Relaxed structures from a DFT study of Ta substituting for Si at the coincidence interface of Si-terminated CoSi2(111) with Ta-terminated WC-type TaN(0001)

They can include metastable forms and reference structures, such as a clean host or a free molecule. Learned potentials proposed many of the starting structures, and made any amorphous part.

A slab (Co35N36Si69Ta49), relaxed in r2SCAN with the first 45 atoms held:
189
Lattice="9.3964 3.255 0 -7.5171 6.51 0 0 0 37.41" pbc="T T F"
N -0.974 2.744 13.722
N -3.788 3.32 13.722
N 6.529 3.841 13.749
N 0.934 4.908 13.749
N -1.882 5.469 13.722
N -4.71 6.039 13.749
N -0.03 0.044 13.817
N 4.682 1.687 13.768
N 1.865 2.205 13.768
N 3.722 4.386 13.768
N 2.799 7.108 13.817
N -0.016 7.635 13.817
Ta -1.312 1.146 15.223
Ta 0.571 3.227 15.17
Ta -2.215 3.844 15.227
Ta -5.002 4.412 15.223
Ta 5.255 4.995 15.17
Ta -0.329 5.974 15.223
Ta -3.073 6.565 15.17
Ta 1.574 0.55 15.258
Ta 6.261 2.263 15.258
Ta 3.423 2.759 15.314
Ta 2.434 5.465 15.258
Ta 1.544 8.184 15.473
Si -0.207 0.553 17.38
Si 5.188 3.728 17.352
Si 1.702 3.803 17.352
Si 3.328 7.006 17.38
Si -0.368 7.228 17.38
Si -4.138 7.257 17.352
Si -2.215 3.844 17.686
Co -0.345 2.753 17.779
Co 7.234 2.831 17.846
Co -5.937 5.933 17.846
Co -2.204 6.009 17.779
Co 1.456 6.023 17.846
Co 5.302 6.026 17.779
Co 3.423 2.759 18.279
Si 1.526 1.652 18.813
Si -0.294 4.922 18.784
Si 7.155 4.897 18.784
Si -4.108 4.968 18.784
Si 3.413 4.956 18.813
Si -2.187 8.18 18.813
Si 1.544 8.184 18.778
Ta -3.473 4.928 4.49
Ta 1.542 0.59 6.473
Ta -1.27 1.132 6.497
Ta 6.239 2.22 6.498
Ta 3.428 2.762 6.496
Ta 0.605 3.297 6.495
Ta -2.185 3.818 6.531
Ta 5.301 4.928 6.469
Ta 2.479 5.476 6.498
Ta -0.333 6.016 6.472
Ta -3.147 6.596 6.534
Ta 4.323 7.629 6.537
Ta 1.542 8.18 6.503
N -0.023 0.044 7.974
N 4.683 1.712 7.999
N 1.859 2.217 7.969
N -0.934 2.734 7.996
N -3.783 3.299 7.973
N 6.557 3.844 7.969
N 3.734 4.388 7.969
N 0.918 4.928 7.97
N -1.897 5.474 7.974
N -4.724 6.018 7.977
N 2.76 7.089 8.004
N -0.022 7.644 7.974
Ta 1.545 0.587 9.407
Ta -1.273 1.127 9.41
Ta 6.245 2.219 9.413
Ta 3.423 2.763 9.41
Ta 0.608 3.3 9.405
Ta -2.212 3.842 9.408
Ta -5.039 4.387 9.416
Ta 5.302 4.933 9.4
Ta 2.481 5.471 9.413
Ta -0.337 6.014 9.404
Ta -3.153 6.561 9.412
Ta 1.54 8.184 9.424
N -0.023 0.041 10.879
N 4.678 1.681 10.868
N 1.86 2.212 10.865
N -0.962 2.753 10.859
N -3.784 3.305 10.859
N 6.554 3.843 10.862
N 3.733 4.387 10.865
N 0.919 4.93 10.861
N -1.896 5.473 10.859
N -4.723 6.017 10.864
N 2.79 7.103 10.882
N -0.018 7.642 10.879
Ta 1.541 0.589 12.33
Ta -1.28 1.123 12.32
Ta 6.244 2.215 12.331
Ta 3.423 2.76 12.331
Ta 0.607 3.297 12.304
Ta -2.215 3.844 12.3
Ta -5.039 4.396 12.321
Ta 5.297 4.929 12.303
Ta 2.484 5.475 12.331
Ta -0.325 6.014 12.32
Ta -3.152 6.562 12.305
Ta 1.544 8.184 12.376
Si -0.338 2.75 20.26
Si 7.188 2.765 20.27
Si -5.973 6.004 20.269
Si -2.203 6.014 20.261
Si 1.535 6.016 20.268
Si 5.297 6.026 20.257
Si 3.425 2.756 20.472
Co -4.087 4.934 21.033
Co -0.337 4.92 21.034
Co 7.175 4.94 21.032
Co 1.539 8.181 21.038
Co 1.513 1.65 21.071
Co 3.423 4.969 21.066
Co -2.178 8.164 21.072
Si -0.364 0.577 21.835
Si 1.536 3.846 21.839
Si 5.309 3.85 21.84
Si 3.427 7.127 21.839
Si -2.216 3.849 21.85
Si -4.089 7.089 21.86
Si -0.316 7.077 21.861
Si 1.556 1.662 23.376
Si -4.087 4.931 23.353
Si -0.336 4.927 23.355
Si 3.426 4.934 23.368
Si 7.181 4.947 23.352
Si -2.207 8.177 23.379
Si 1.533 8.176 23.358
Co -0.342 0.587 24.118
Co 1.548 3.84 24.126
Co 5.306 3.845 24.127
Co 3.425 7.106 24.127
Co -2.214 3.865 24.158
Co -4.073 7.087 24.162
Co -0.344 7.08 24.165
Si -0.335 2.757 24.866
Si 3.429 2.758 24.882
Si 7.182 2.755 24.87
Si -5.975 6.016 24.87
Si 1.551 6.008 24.878
Si 5.302 6.016 24.873
Si -2.211 6.011 24.997
Si -0.334 0.586 26.418
Si 1.542 3.84 26.429
Si 5.309 3.834 26.429
Si 3.432 7.106 26.43
Si -2.221 3.855 26.454
Si -4.074 7.099 26.455
Si -0.334 7.078 26.458
Co 7.193 2.746 27.166
Co -0.341 2.753 27.164
Co 3.425 2.766 27.185
Co -5.97 6.023 27.166
Co 1.563 6.005 27.182
Co 5.298 6.004 27.179
Co -2.209 6.011 27.355
Si 1.539 1.682 27.945
Si -4.109 4.914 27.933
Si -0.308 4.916 27.935
Si 7.179 4.909 27.938
Si -2.214 8.203 27.934
Si 1.563 8.181 27.942
Si 3.43 4.923 27.964
Si 3.425 2.746 29.479
Si 7.194 2.685 29.463
Si -0.392 2.779 29.462
Si -5.915 6.05 29.463
Si 1.546 6.015 29.479
Si 5.314 6.013 29.477
Co 1.488 1.747 30.23
Co 7.148 4.832 30.222
Co 3.431 4.924 30.249
Co -3.917 5.026 30.172
Co -0.501 5.021 30.175
Co -2.209 7.973 30.173
Co 1.646 8.192 30.226
Si -0.333 0.584 30.848
Si 5.301 3.671 30.833
Si 1.412 3.926 30.837
Si 3.574 7.171 30.837
Si -2.219 3.71 30.857
Si -0.213 7.15 30.861
Si -4.199 7.167 30.862

A slab (Co35N36Si69Ta49), relaxed in r2SCAN with the first 45 atoms held:
189
Lattice="9.3964 3.255 0 -7.5171 6.51 0 0 0 37.41" pbc="T T F"
N -0.974 2.744 13.722
N -3.788 3.32 13.722
N 6.529 3.841 13.749
N 0.934 4.908 13.749
N -1.882 5.469 13.722
N -4.71 6.039 13.749
N -0.03 0.044 13.817
N 4.682 1.687 13.768
N 1.865 2.205 13.768
N 3.722 4.386 13.768
N 2.799 7.108 13.817
N -0.016 7.635 13.817
Ta -1.312 1.146 15.223
Ta 0.571 3.227 15.17
Ta -2.215 3.844 15.227
Ta -5.002 4.412 15.223
Ta 5.255 4.995 15.17
Ta -0.329 5.974 15.223
Ta -3.073 6.565 15.17
Ta 1.574 0.55 15.258
Ta 6.261 2.263 15.258
Ta 3.423 2.759 15.314
Ta 2.434 5.465 15.258
Ta 1.544 8.184 15.473
Si -0.207 0.553 17.38
Si 5.188 3.728 17.352
Si 1.702 3.803 17.352
Si 3.328 7.006 17.38
Si -0.368 7.228 17.38
Si -4.138 7.257 17.352
Si -2.215 3.844 17.686
Co -0.345 2.753 17.779
Co 7.234 2.831 17.846
Co -5.937 5.933 17.846
Co -2.204 6.009 17.779
Co 1.456 6.023 17.846
Co 5.302 6.026 17.779
Co 3.423 2.759 18.279
Si 1.526 1.652 18.813
Si -0.294 4.922 18.784
Si 7.155 4.897 18.784
Si -4.108 4.968 18.784
Si 3.413 4.956 18.813
Si -2.187 8.18 18.813
Si 1.544 8.184 18.778
Ta 1.543 0.589 6.506
Ta -1.275 1.131 6.504
Ta 6.243 2.217 6.506
Ta 3.423 2.76 6.504
Ta 0.604 3.302 6.502
Ta -2.215 3.845 6.499
Ta -5.035 4.388 6.504
Ta 5.302 4.929 6.502
Ta 2.483 5.473 6.506
Ta -0.335 6.016 6.504
Ta -3.155 6.558 6.502
Ta 1.544 8.185 6.511
N -0.022 0.045 7.984
N 4.676 1.676 7.979
N 1.858 2.216 7.979
N -0.962 2.758 7.976
N -3.782 3.303 7.976
N 6.555 3.844 7.979
N 3.735 4.387 7.979
N 0.918 4.93 7.979
N -1.901 5.473 7.976
N -4.721 6.015 7.979
N 2.795 7.101 7.984
N -0.02 7.643 7.984
Ta 1.543 0.589 9.412
Ta -1.275 1.13 9.409
Ta 6.243 2.216 9.412
Ta 3.423 2.759 9.409
Ta 0.605 3.301 9.404
Ta -2.215 3.844 9.4
Ta -5.036 4.388 9.409
Ta 5.301 4.929 9.405
Ta 2.483 5.473 9.412
Ta -0.334 6.016 9.409
Ta -3.154 6.558 9.404
Ta 1.544 8.184 9.423
N -0.024 0.041 10.88
N 4.677 1.679 10.866
N 1.86 2.213 10.866
N -0.964 2.755 10.857
N -3.784 3.306 10.857
N 6.554 3.842 10.862
N 3.732 4.386 10.866
N 0.92 4.93 10.862
N -1.897 5.473 10.857
N -4.722 6.017 10.862
N 2.793 7.104 10.88
N -0.017 7.643 10.88
Ta 1.541 0.589 12.331
Ta -1.28 1.123 12.32
Ta 6.244 2.214 12.331
Ta 3.423 2.759 12.331
Ta 0.607 3.297 12.304
Ta -2.215 3.844 12.299
Ta -5.039 4.396 12.32
Ta 5.297 4.929 12.304
Ta 2.485 5.475 12.331
Ta -0.325 6.014 12.32
Ta -3.152 6.562 12.304
Ta 1.544 8.184 12.376
Si -0.341 2.749 20.259
Si 7.188 2.763 20.269
Si -5.972 6.009 20.269
Si -2.201 6.015 20.258
Si 1.539 6.019 20.269
Si 5.296 6.026 20.259
Si 3.424 2.76 20.474
Co -4.087 4.937 21.027
Co -0.333 4.922 21.027
Co 7.172 4.933 21.026
Co 1.544 8.186 21.04
Co 1.507 1.656 21.075
Co 3.424 4.972 21.074
Co -2.179 8.164 21.074
Si -0.368 0.581 21.846
Si -2.215 3.845 21.826
Si -0.311 7.08 21.846
Si 3.429 7.133 21.846
Si 1.537 3.849 21.854
Si 5.307 3.85 21.853
Si -4.094 7.093 21.854
Si -4.086 4.941 23.341
Si -0.329 4.922 23.341
Si 7.172 4.933 23.34
Si 1.543 1.673 23.383
Si 3.424 4.938 23.384
Si -2.206 8.185 23.383
Si 1.546 8.188 23.365
Co -0.354 0.599 24.139
Co -2.213 3.846 24.105
Co -0.329 7.081 24.139
Co 3.441 7.117 24.139
Co 1.546 3.843 24.152
Co 5.301 3.847 24.152
Co -4.089 7.104 24.153
Si 7.177 2.744 24.892
Si -0.325 2.758 24.918
Si 3.425 2.761 24.925
Si -5.984 6.03 24.893
Si -2.214 6.025 24.919
Si 1.562 6.021 24.893
Si 5.296 6.01 24.919
Si -2.212 3.847 26.298
Si -0.346 0.604 26.434
Si 1.559 3.825 26.448
Si 5.283 3.848 26.447
Si -4.075 7.121 26.449
Si -0.334 7.08 26.434
Si 3.447 7.109 26.435
Co 7.167 2.703 27.195
Co 1.609 6.028 27.196
Co -6.008 6.062 27.197
Co -0.359 2.781 27.255
Co 3.428 2.761 27.252
Co -2.214 5.983 27.256
Co 5.337 6.029 27.256
Si 7.184 4.751 27.927
Si -4.243 5.021 27.928
Si -0.174 5.019 27.927
Si 1.547 1.689 28.028
Si 3.44 4.926 28.029
Si -2.22 8.178 28.027
Si 1.549 8.186 27.979
Ta -2.208 3.845 28.889
Si 7.185 2.767 29.536
Si -5.961 6.014 29.538
Si 1.546 6.011 29.537
Si 3.428 2.761 29.566
Si -0.17 2.672 29.683
Si 5.151 5.924 29.681
Si -2.213 6.199 29.68
Co -4.095 4.929 30.256
Co -0.329 4.939 30.253
Co 7.193 4.925 30.252
Co 1.55 8.185 30.254
Co 1.597 1.633 30.351
Co 3.37 4.911 30.353
Co -2.197 8.248 30.352
Si -0.338 0.538 30.964
Si 5.318 3.844 31.014
Si 1.547 3.855 31.015
Si -4.096 7.095 31.017
Si -0.28 7.121 30.965
Si 3.387 7.134 30.967

A slab (Co35N36Si69Ta49, net moment 1.3 μB), relaxed in r2SCAN with the first 45 atoms held:
189
Lattice="9.3964 3.255 0 -7.5171 6.51 0 0 0 37.41" pbc="T T F"
N -0.974 2.744 13.722
N -3.788 3.32 13.722
N 6.529 3.841 13.749
N 0.934 4.908 13.749
N -1.882 5.469 13.722
N -4.71 6.039 13.749
N -0.03 0.044 13.817
N 4.682 1.687 13.768
N 1.865 2.205 13.768
N 3.722 4.386 13.768
N 2.799 7.108 13.817
N -0.016 7.635 13.817
Ta -1.312 1.146 15.223
Ta 0.571 3.227 15.17
Ta -2.215 3.844 15.227
Ta -5.002 4.412 15.223
Ta 5.255 4.995 15.17
Ta -0.329 5.974 15.223
Ta -3.073 6.565 15.17
Ta 1.574 0.55 15.258
Ta 6.261 2.263 15.258
Ta 3.423 2.759 15.314
Ta 2.434 5.465 15.258
Ta 1.544 8.184 15.473
Si -0.207 0.553 17.38
Si 5.188 3.728 17.352
Si 1.702 3.803 17.352
Si 3.328 7.006 17.38
Si -0.368 7.228 17.38
Si -4.138 7.257 17.352
Si -2.215 3.844 17.686
Co -0.345 2.753 17.779
Co 7.234 2.831 17.846
Co -5.937 5.933 17.846
Co -2.204 6.009 17.779
Co 1.456 6.023 17.846
Co 5.302 6.026 17.779
Co 3.423 2.759 18.279
Si 1.526 1.652 18.813
Si -0.294 4.922 18.784
Si 7.155 4.897 18.784
Si -4.108 4.968 18.784
Si 3.413 4.956 18.813
Si -2.187 8.18 18.813
Si 1.544 8.184 18.778
Ta -3.474 4.929 4.453
Ta 1.54 0.592 6.478
Ta -1.272 1.129 6.497
Ta 6.242 2.22 6.499
Ta 3.425 2.763 6.496
Ta 0.607 3.299 6.495
Ta -2.19 3.823 6.523
Ta 5.301 4.925 6.474
Ta 2.48 5.473 6.499
Ta -0.331 6.017 6.477
Ta -3.149 6.589 6.526
Ta 4.331 7.631 6.529
Ta 1.54 8.183 6.503
N -0.025 0.046 7.972
N 4.681 1.7 7.99
N 1.856 2.218 7.967
N -0.943 2.742 7.987
N -3.784 3.295 7.977
N 6.555 3.841 7.968
N 3.734 4.384 7.968
N 0.921 4.93 7.968
N -1.893 5.476 7.977
N -4.727 6.02 7.98
N 2.771 7.093 7.995
N -0.018 7.644 7.972
Ta 1.543 0.589 9.408
Ta -1.275 1.128 9.409
Ta 6.244 2.217 9.413
Ta 3.422 2.761 9.41
Ta 0.606 3.301 9.405
Ta -2.214 3.844 9.408
Ta -5.037 4.388 9.417
Ta 5.301 4.929 9.401
Ta 2.483 5.472 9.413
Ta -0.334 6.015 9.405
Ta -3.154 6.56 9.412
Ta 1.542 8.185 9.424
N -0.023 0.042 10.879
N 4.678 1.68 10.867
N 1.859 2.213 10.865
N -0.963 2.754 10.859
N -3.784 3.305 10.858
N 6.554 3.842 10.861
N 3.732 4.386 10.865
N 0.92 4.93 10.861
N -1.895 5.473 10.858
N -4.723 6.017 10.864
N 2.791 7.103 10.882
N -0.017 7.643 10.879
Ta 1.541 0.589 12.331
Ta -1.28 1.123 12.32
Ta 6.244 2.214 12.331
Ta 3.423 2.759 12.331
Ta 0.607 3.297 12.304
Ta -2.215 3.844 12.3
Ta -5.039 4.396 12.322
Ta 5.297 4.928 12.304
Ta 2.485 5.475 12.331
Ta -0.325 6.014 12.32
Ta -3.152 6.562 12.305
Ta 1.544 8.184 12.376
Si -0.337 2.749 20.26
Si 7.19 2.765 20.269
Si -5.972 6.004 20.269
Si -2.202 6.014 20.261
Si 1.537 6.016 20.268
Si 5.298 6.026 20.257
Si 3.427 2.756 20.472
Co -4.085 4.933 21.033
Co -0.335 4.92 21.034
Co 7.176 4.94 21.032
Co 1.54 8.18 21.038
Co 1.514 1.65 21.071
Co 3.425 4.968 21.066
Co -2.176 8.164 21.072
Si -0.362 0.577 21.835
Si 1.538 3.845 21.838
Si 5.311 3.85 21.84
Si 3.429 7.127 21.839
Si -2.214 3.848 21.85
Si -4.087 7.089 21.86
Si -0.314 7.077 21.861
Si 1.559 1.661 23.376
Si -4.085 4.93 23.353
Si -0.333 4.926 23.355
Si 3.429 4.933 23.368
Si 7.183 4.947 23.352
Si -2.204 8.176 23.379
Si 1.535 8.175 23.357
Co -0.339 0.587 24.118
Co 1.551 3.839 24.126
Co 5.309 3.845 24.127
Co 3.428 7.105 24.127
Co -2.212 3.864 24.158
Co -4.07 7.087 24.162
Co -0.341 7.079 24.165
Si -0.332 2.756 24.866
Si 3.432 2.757 24.881
Si 7.185 2.754 24.87
Si -5.972 6.015 24.87
Si 1.553 6.007 24.878
Si 5.305 6.015 24.873
Si -2.208 6.01 24.997
Si -0.33 0.585 26.417
Si 1.546 3.839 26.429
Si 5.313 3.833 26.429
Si 3.436 7.105 26.43
Si -2.217 3.854 26.454
Si -4.071 7.098 26.455
Si -0.331 7.077 26.458
Co 7.196 2.745 27.166
Co -0.338 2.751 27.164
Co 3.428 2.765 27.184
Co -5.967 6.022 27.166
Co 1.567 6.004 27.182
Co 5.301 6.003 27.179
Co -2.206 6.01 27.356
Si 1.543 1.681 27.945
Si -4.106 4.912 27.933
Si -0.304 4.914 27.935
Si 7.183 4.909 27.938
Si -2.21 8.202 27.934
Si 1.566 8.18 27.943
Si 3.433 4.921 27.963
Si 3.428 2.744 29.479
Si 7.197 2.684 29.463
Si -0.387 2.778 29.462
Si -5.912 6.048 29.463
Si 1.55 6.014 29.479
Si 5.318 6.011 29.477
Co 1.492 1.744 30.231
Co 7.152 4.831 30.222
Co 3.434 4.922 30.248
Co -3.915 5.023 30.173
Co -0.497 5.02 30.175
Co -2.206 7.973 30.173
Co 1.649 8.191 30.226
Si -0.329 0.582 30.848
Si 5.305 3.671 30.833
Si 1.416 3.924 30.836
Si 3.576 7.168 30.836
Si -2.215 3.709 30.857
Si -0.21 7.149 30.861
Si -4.194 7.163 30.861
